Mg2GaSbN4 in Pmn2_1, no. 31 was studied in the study of doping limits (r2SCAN, against HSE06's band edges), where its n-type doping limit below the conduction band minimum equals 0.48 eV, its Fermi-level limit for hole doping, measured upward from the top of the valence band equals 1.31 eV and its larger of the doping-limit offsets EC − E_lim(n) and E_lim(p) − EV equals 1.31 eV.
CsTbSe4 in P4/nbm was studied in the study of doping limits (r2SCAN, against HSE06's band edges), where its n-type doping limit below the conduction band minimum equals 0.97 eV and its Fermi-level limit for hole doping, measured upward from the top of the valence band equals -1.21 eV.
Mg2SnSiP4 in I-4, no. 82 was studied in the study of doping limits (r2SCAN+rVV10, against HSE06's band edges), where its n-type doping limit below the conduction band minimum equals 0.29 eV and its Fermi-level limit for hole doping, measured upward from the top of the valence band equals 0.78 eV.
Sr2Zn3O5 in Immm was studied in the study of doping limits (r2SCAN, against HSE06's band edges), where its n-type doping limit below the conduction band minimum equals -0.36 eV and its Fermi-level limit for hole doping, measured upward from the top of the valence band equals 0.38 eV.